When an ultrathin sheet of HfZrS4 (#12) (2 layers thick) is calculated with HSE06@PBE, the computed smallest direct gap is 2.004 eV.
We ran LDA on the (11-20) facet of LuAuGe (#186) (4.3-Å-thick slab) and found that its density of states within about 0.2 eV of the Fermi level is 0.442 states/eV per atom.
We ran PBE on a (110)-cut slab of RuTi (around 9 angstroms thick, outermost titanium swapped out for aluminum) and found that its density of states within about 0.2 eV of the Fermi level is 0.577 states/eV per atom.
When the point defect Bi_Si in Hf2CSi (#31) (1 out of 8) is calculated with r2SCAN, the density of states within about 0.4 eV of the Fermi level is 0.423 states/eV per atom.